Simulation summary

We ran r2SCAN+SOC on orthorhombic intermetallic Hf5NbPd4Al6 (space group Amm2) (remark: doubtful: it includes the strain energy of another functional's geometry) and found that its E_f is -0.51 eV atom⁻¹.
When a neutral vacant antimony site (site 2 of 2) in tetragonal In7P2As2Sb3 (space group I-4m2) (28-atom cell, from the pure elements) is calculated with PET-OMat-S (machine-learned potential), the formation energy is 1.77 eV.
When tetragonal intermetallic RhCo2Al3 (space group P4/mmm) is calculated with HSEsol, the magnetic moment is 0.18 Bohr magnetons per atom.
We ran PBEsol on a neutral vacant oxygen site in rhombohedral magnesium nickel oxide (MgNiO3) (space group R-3) (40-atom cell) and found that its net spin magnetic moment per cell is 2 μB and its maximum atom-resolved spin moment is 0.613 μB.
When a (11-20)-oriented surface of trigonal intermetallic Co6PdNi (space group P3m1) (5.0 Å film) is calculated with r2SCAN+rVV10, the density of states within about 0.2 eV of the Fermi energy is 0.850 states/eV per atom and the maximum atom-resolved spin moment is 2.191 μB.
We ran HSE06 on the neutral bismuth self-interstitial in tetragonal intermetallic Pd8In2Bi (space group P4/mmm) (33-atom cell) and found that its density of states within about 0.4 eV of the Fermi energy is 0.270 states/eV per atom.
When Sc4SnGeO4 (space group Cmmm) is calculated with MACE-MPA-0 (machine-learned potential), the incompressibility is 62 GPa.
We ran r2SCAN+D3(BJ) on a sheet of Zr3S2Se4 (space group C2/m) (3 layers) and found that its CBM depth below vacuum is 5.25 eV.
When hexagonal intermetallic Sc3Pd2In3 (space group P-62m) is calculated with PET-MAD-S 1.6 (machine-learned potential), the lowest q = 0 optical phonon frequency ν_opt (minus sign if imaginary) is 71.47 cm-1.
We ran PBEsol on SrRu2Ge2 (space group I4/mmm) (remark: doubtful: it relaxed to a cell whose proportions differ from the given one's by over 8%) and found that its density of states within about 0.4 eV of the Fermi energy is 0.528 states/eV per atom.
When a (101)-oriented surface of tetragonal intermetallic HfPdZn4 (space group P4/mmm) (11.5 Å film) is calculated with HSE06, the work function is 4.09 eV.
We ran PBEsol on triclinic Cd2CuP2O8 (space group P-1) and found that its theoretical VBM–CBM gap is 0.83 eV.